Calculated properties

## Mg3Al2Se6 (R3)
r²SCAN results
atomic volume: 27 Å³ per atom

## orthorhombic Hf<sub>2</sub>Ti<sub>2</sub>CN<sub>3</sub> (Pmmm)
r²SCAN results
DOS within ~0.2 eV of E<sub>F</sub>: 0.335 states/eV per atom

## monoclinic PbCdSSe (C2/m)
GGA-PBEsol results
atomic volume: 24 Å³ per atom

## Ba2CaZn3O3S3 (R3)
WC results
CBM effective mass: 0.23 m₀